Calculated properties

r²SCAN+rVV10 run on BrCl₂Y₂ (C2/m) finished: volume = 26.5 Å³ per atom
PBE0 run on AlBBeO₄ (R3) finished: net moment = 0.00 μB per atom
r²SCAN+rVV10 run on BeAlAsTe (Pca21) finished: net moment = 0.00 μB per atom
r²SCAN+rVV10 run on SbTe₂Tl (P1̄) finished: energy of formation = -0.21 eV per atom
GGA-PBEsol run on Mg₇S₁₁Zr₂ (C2/m) finished: energy of formation = -1.47 eV per atom
r²SCAN run on VW₃ (331) (Fm3̄m) finished: surface energy = 3.69 J/m²
r²SCAN run on Be₄FeNb (Cmmm) finished: net moment = 0.00 μB per atom
HSE run on RbScI3 (P63/mmc) finished: calculated band gap = 0.00 eV
r²SCAN run on Cr3O8 (Pnnm) finished: density = 3.08 g/cm³, energy above competing phases = 37 meV/atom, cohesive energy = 4.81 eV/atom
r²SCAN+rVV10 run on Li3BO3 (P21/c) finished: shear modulus = 46 GPa
r²SCAN+D4 run on (C₆H₂O₂Cl₂)(Br₂) (P1̄) finished: energy of formation = -0.17 eV per atom
r²SCAN run on K₂S₉Si₄ (P1) finished: volume = 23.6 Å³ per atom
GGA-PBEsol run on CdCsTe₃Y (R3m), compare: structure finished: volume in PBEsol = 36.80 Å³ per atom, formation energy in PBEsol = -1.042 eV per atom
derived from G0W0@HSE06 run on RbBiClF6 (P-1) finished: widening of HSE06's gap by G0W0 = 2.88 eV
GGA-PBE run on FeGe₂HfRu₄ (I4₁/amd) finished: volume = 14.4 Å³ per atom
HSE run on TlCuSe (P4/nmm) finished: volume = 24.2 Å³ per atom
G0W0@r²SCAN run on Lu2CdSe4 (Fd-3m) finished: least direct gap by G0W0 from r2SCAN = 2.02 eV, excess of the least direct gap over the band gap by G0W0 from r2SCAN = 0.00 eV
r²SCAN+rVV10 run on Br₆InLuRb₂ (P2₁) finished: net moment = 0.00 μB per atom
r²SCAN+rVV10 run on Pr5C2Cl9 (P-1) finished: shear modulus = 21 GPa, Young's modulus = 54 GPa
GGA-PBE run on K₅Te₃ (I4/m) finished: density = 3.08 g/cm³, energy above competing phases = 14 meV/atom, cohesive energy = 2.42 eV/atom
HSE run on Tl3GaTe4 (I-42m) finished: calculated band gap = 0.33 eV
r²SCAN run on LiLa(CN2)2 (P21/m) finished: volume = 13.6 Å³ per atom
r²SCAN+rVV10 run on Pa2VO6 (C2/m) finished: largest atomic moment = 2.11 μB, magnetisation = 0.00 T, size of the spin polarisation at Fermi level = 0.0 %, lead of parallel spins over the best other order = -6 meV per magnetic atom
HSE run on Br₆Cs₂FeV (Fm3̄m) finished: band gap by HSE06 = 2.93 eV